DFT results

| crystal | space group | case | theory | remark | result |
|---|---|---|---|---|---|
| BaPbTi2O6 | Cm, no. 8 | at the lattice parameters of BaPbZr2O6 | r2SCAN | - | average nearest-neighbor distance 1.992 Å; mean distance d_avg of the 6 nearest atoms from the Ti site 2.120 Å |
| BaSrHfZrO6 | Pmmm, no. 47 | at the lattice parameters of BaSrHfTiO6 | PBE | - | average nearest-neighbor distance 2.203 Å; mean distance d_avg of the 6 nearest atoms from the Zr site 2.044 Å |
| Sn4S2SeTe | Pmmm, no. 47 | at the lattice parameters of Pb4S2SeTe | r2SCAN | - | average nearest-neighbor distance 3.055 Å; mean distance d_avg of the 6 nearest atoms from the Sn site 3.093 Å |
| TaSiAs | P4/nmm, no. 129 | (001) plane strained biaxially by +1%, remaining dimensions unchanged | PBEsol | - | average nearest-neighbor distance 2.617 Å; minimum first-shell distance around Ta 2.666 Å; d_max from Ta to its first coordination shell 2.799 Å |
| Ti2S3Se | - | 2D form | PBEsol | - | average nearest-neighbor distance 2.405 Å; distance between the outermost atomic planes 3.140 Å; a-axis length 3.321 Å; cell parameter along the b axis 5.754 Å; mean distance d_avg of the 6 nearest atoms from the Ti site 2.456 Å |
| Sr3ReH7 | P6_3/mmc, no. 194 | [0001] axis strained by +3%, remaining dimensions unchanged | PBEsol | - | average nearest-neighbor distance 2.059 Å; minimum first-shell distance around H 1.796 Å; d_max from H to its first coordination shell 2.475 Å |
| CsYCdSe3 | Cmcm, no. 63 | shear strain of +3.6% between the [010] and [001] directions | PBEsol | - | average nearest-neighbor distance 2.815 Å; minimum first-shell distance around Cd 2.586 Å; d_max from Cd to its first coordination shell 2.659 Å |
| Li2BC2 | I4/mmm | on the lattice of Sc2BC2 | PBE | - | average nearest-neighbor distance 1.685 Å; mean distance d_avg of the 5 nearest atoms from the Li site 2.337 Å |
| Cu3AsSe4 | I-42m, no. 121 | (100) plane strained biaxially by +1.5%, remaining dimensions unchanged | PBE | - | average nearest-neighbor distance 2.446 Å; minimum first-shell distance around Se 2.431 Å; d_max from Se to its first coordination shell 2.529 Å |
| TiSi2O6 | C2, no. 5 | (001) plane strained biaxially by +1.6%, remaining dimensions unchanged | PBEsol | - | average nearest-neighbor distance 1.648 Å; minimum first-shell distance around Si 1.627 Å; d_max from Si to its first coordination shell 1.632 Å |
| SiSeI2 | C2/m, no. 12 | at the lattice parameters of SiSeBr2 | rev-vdW-DF2 | - | average nearest-neighbor distance 2.500 Å; average distance from the I site to its first coordination shell 2.711 Å |
| Ag6SbBi | P-6m2, no. 187 | at the lattice parameters of Na6SbBi | PBE | - | average nearest-neighbor distance 3.031 Å; average distance from the Ag site to its first coordination shell 3.426 Å |
| CuZr | Pm-3m | +3% biaxial strain in the (111) plane, other dimensions held | LDA | - | average nearest-neighbor distance 2.764 Å; minimum first-shell distance around Cu 2.764 Å; d_max from Cu to its first coordination shell 2.838 Å |
| Tl2SrPbI6 | C2/m, no. 12 | (001) plane strained biaxially by -4.5%, remaining dimensions unchanged | r2SCAN | - | average nearest-neighbor distance 3.231 Å; minimum first-shell distance around I 3.168 Å; d_max from I to its first coordination shell 3.522 Å |
| monoclinic Nb6C5 | - | (010) plane strained biaxially by +4.5%, remaining dimensions unchanged | PBEsol | - | average nearest-neighbor distance 2.152 Å; minimum first-shell distance around Nb 2.126 Å; d_max from Nb to its first coordination shell 2.387 Å |
| PbFe2TiO6 | R3, no. 146 | at the lattice parameters of BaFe2TiO6 | PBEsol | - | average nearest-neighbor distance 1.993 Å; mean distance d_avg of the 9 nearest atoms from the Pb site 2.694 Å |
| Ta3NbO10 | Pm, no. 6 | (100) plane strained biaxially by +4.5%, remaining dimensions unchanged | PBEsol | - | average nearest-neighbor distance 1.981 Å; minimum first-shell distance around Nb 1.929 Å; d_max from Nb to its first coordination shell 2.359 Å |
| CrVAs2Cl2 | P-6m2 | +1% uniaxial strain along [11-20], other dimensions held | rev-vdW-DF2 | - | average nearest-neighbor distance 2.426 Å; minimum first-shell distance around Cl 2.307 Å; d_max from Cl to its first coordination shell 2.394 Å |
| FeZrO3 | R-3, no. 148 | at the lattice parameters of MnZrO3 | PBEsol | - | average nearest-neighbor distance 2.073 Å; mean distance d_avg of the 6 nearest atoms from the Fe site 2.156 Å |
| In3As2Sb | P3m1, no. 156 | [11-20] axis strained by +1.5%, remaining dimensions unchanged | PBEsol | - | average nearest-neighbor distance 2.673 Å; minimum first-shell distance around Sb 2.776 Å; d_max from Sb to its first coordination shell 2.830 Å |
| Mn2NiPd | Pmmm | on the lattice of Mn2PtPd | PBE | - | average nearest-neighbor distance 2.673 Å; mean distance d_avg of the 12 nearest atoms from the Ni site 2.719 Å |
| AgCuGeS3 | Cm | on the lattice of AgCuGeSe3 | PBE | - | average nearest-neighbor distance 2.390 Å; mean distance d_avg of the 4 nearest atoms from the S site 2.537 Å |
| YInSc4Al2N8 | Cm, no. 8 | at the lattice parameters of YInGa4Al2N8 | PBE | - | average nearest-neighbor distance 1.952 Å; mean distance d_avg of the 4 nearest atoms from the Sc site 2.041 Å |
| Hf4Zr3N7 | R-3m, no. 166 | shear strain of +3% between the [0001] and [1-100] directions | r2SCAN | - | average nearest-neighbor distance 2.235 Å; minimum first-shell distance around Hf 2.206 Å; d_max from Hf to its first coordination shell 2.311 Å |
| TiO2 | Pca2_1, no. 29 | at the lattice parameters of HfO2 | LDA | doubtful | average nearest-neighbor distance 1.954 Å |
| W2GeSi3 | Amm2, no. 38 | (100) plane strained biaxially by +3%, remaining dimensions unchanged | PBEsol | - | average nearest-neighbor distance 2.637 Å; minimum first-shell distance around W 2.620 Å; d_max from W to its first coordination shell 2.810 Å |
| Zr5VC4 | P-3m1, no. 164 | at the lattice parameters of Ti5VC4 | PBEsol | - | average nearest-neighbor distance 2.111 Å; average distance from the Zr site to its first coordination shell 2.155 Å |
| Al4As3Sb | Pmm2, no. 25 | (100) plane strained biaxially by -2.4%, remaining dimensions unchanged | PBE | - | average nearest-neighbor distance 2.466 Å; minimum first-shell distance around Sb 2.607 Å; d_max from Sb to its first coordination shell 2.613 Å |
| Mo3ReS6Se2 | P3m1 | +3% shear strain between [1-100] and [11-20] | r2SCAN+D3(BJ) | - | average nearest-neighbor distance 2.408 Å; minimum first-shell distance around S 2.356 Å; d_max from S to its first coordination shell 2.421 Å |
| PbMnI4 | R-3m | +1% biaxial strain in the (0001) plane, other dimensions held | PBE+D3(BJ) | - | average nearest-neighbor distance 3.075 Å; minimum first-shell distance around Pb 3.211 Å; d_max from Pb to its first coordination shell 3.211 Å |
| Al2SiO5 | Pnma, no. 62 | at the lattice parameters of Ga2SiO5 | PBE | - | average nearest-neighbor distance 1.719 Å; average distance from the Al site to its first coordination shell 1.932 Å |
| HfPtSe4 | C2/m, no. 12 | (100) plane strained biaxially by +2%, remaining dimensions unchanged | r2SCAN+rVV10 | - | average nearest-neighbor distance 2.578 Å; minimum first-shell distance around Se 2.555 Å; d_max from Se to its first coordination shell 2.686 Å |